Computed values

Crystal	Case	Functional	WBI(Cd–Te_leaving)	IAO atomic charge at the Cd centre [e]	Charge of the departing Te atom in the intrinsic atomic orbital basis [e]
TS3, aqueous H₂O₂ oxidation of Cd-Te in Cd(OH)(H₂O)₂-TeH (CdTe cluster model)	3 further explicit waters, etchant at 1 mol/L, multistep oxidation; at this point: Cd-O forms	ωB97M-V/SMD//B3LYP-D4	0.35	1.45	0.58
reaction intermediate for cleavage of the Cd–Te bond in Cd(OH)(H₂O)₂-TeH (CdTe cluster model) by H₃PO₄ in aqueous solution	3 further explicit waters, etchant at 1 mol/L, a path on which the metal first binds the new group; at this point: with the bond whole and a new group other than water on the metal	ωB97M-V/SMD//B3LYP-D4	0.55	1.40	-0.59